GaInSeTe, two-dimensional (2D) nanosheet, two monolayers in the same orientation, tellurium above indium | r2SCAN+D3(BJ) (remark: doubtful) | ionization potential 5.91 eV
tantalum vanadium niobium nitride TaVNb2N4 (Pmm2), (2,2) superlattice | AM05 | volume 10.1 Å³ per atom
FeMnC2O6 (R32), (2,2) superlattice | DFT-r2SCAN (remark: not the ground state) | net moment 0.90 μB per atom
intermetallic Fe4Co2AgAu (Pmmm), (2,2) superlattice | PET-OMat-S (machine-learned potential) | volume 13.3 Å³ per atom
BaSrNbTiO6 (P4mm), 1 + 1 superlattice | SevenNet-0 (machine-learned potential) | shear modulus (Hill average) 77.85 GPa | Young's modulus (Hill average) 200.8 GPa | highest zone-centre vibration of the computed cell 539.9 cm⁻¹
intermetallic CoCuAl (P3m1) | DFT-PBE | energy of formation -0.03 eV per atom
Ti3Ta3BSi2 (P-62m), (1,1) superlattice | rSCAN | computed band gap 0.00 eV
intermetallic Ba2AgAuBi2 (P-3m1), (2,2) superlattice | DFT-PBE | density 8.113 g/cm³ | mean distance to the nearest neighbour 3.160 Å | lattice constant a 4.996 Å | lattice constant c 18.89 Å | mean distance from Ag to its 3 nearest neighbours 2.885 Å | mean distance from Au to its 3 nearest neighbours 2.885 Å
SrLaGe4 (P6/mmm), 1 + 1 superlattice | PET-OMAD-S (machine-learned potential) | volume 24.1 Å³ per atom
SbBiSeTe2, two-dimensional (2D) nanosheet, two monolayers in the same orientation, tellurium above selenium | PBE+D3(BJ) (remark: doubtful) | ionization potential 4.86 eV
cobalt bromide CoBr2, two-dimensional (2D) nanosheet, two monolayers in the same orientation, bromine above cobalt | rev-vdW-DF2 | lattice constant a 3.681 Å | mean distance to the nearest neighbour 2.567 Å | height between the outermost atoms 8.994 Å | spacing of the two layers' centres 6.114 Å
iron nickel boride Fe2NiB3 (Cmcm) | DFT-PBE | volume 7.9 Å³ per atom
WSSe, two-dimensional (2D) nanosheet | DFT-PBE (remark: doubtful: it includes the strain energy of another functional's geometry) | energy of formation -0.70 eV per atom
vanadium sulfide VS2, two-dimensional (2D) nanosheet, double layer, interlayer rotation 180°, S at the V top site | DFT (LDA) (remark: doubtful) | work function 6.28 eV
MoS2, sheet, two layers, turned 180°, S over a hollow | vdW-DF-cx | computed band gap 1.31 eV
θ-TaN (P-6m2) | DFT (LDA) | density of states within about 0.4 eV of the Fermi level 0.063 states/eV per atom
barium lead hafnium oxide BaPbHf2O6 (P4/mmm) | SevenNet-0 (machine-learned potential) | energy of formation -3.00 eV per atom
intermetallic Ti2TaNbMo4 (P2/m), (1,1) superlattice | DFT-PBE | density 9.521 g/cm³ | mean distance to the nearest neighbour 2.723 Å | lattice constant a 2.829 Å | lattice constant b 8.822 Å | lattice constant c 5.326 Å | β of the conventional cell 98.69 °
Sr2CuO2Te (P4/mmm) | DFT-PBE | energy of formation -1.75 eV per atom
indium gallium oxide InGaO2, two-dimensional (2D) nanosheet, 180°-twisted bilayer with O in the hollow position | r2SCAN+D3(BJ) (remark: doubtful: the smearing may have much effect on the result) | electron affinity 7.43 eV
NiClBr, two-dimensional (2D) nanosheet, two monolayers stacked with a 180° twist, chlorine above chlorine | MACE-MPA-0+D3(BJ) (machine-learned potential) | binding energy of the two layers 0.230 J/m²
intermetallic WMo3 (P4/mmm) | PET-OMAD-S (machine-learned potential) | energy of formation 0.00 eV per atom
ZnMgIn2Si2N6 (P1), (2,2) superlattice | DFT-r2SCAN | mean distance from Mg to its 4 nearest neighbours 2.079 Å
GaAlAsP (Pc), 2 + 2 superlattice | PET-OMat-S (machine-learned potential) | volume 22.2 Å³ per atom